Computed values

## reaction Mo((CH3)3CN)2(N(CH3)2)2(g) + 3/2 CH3OH(g) → Mo(s) + 4 HCN(g) + 3/2 CO(g) + 8 CH4(g)
ωB97M-V with measured sublimation enthalpies results
remark: this method missed its lab check
enthalpy of reaction at 298 K: 1.26 eV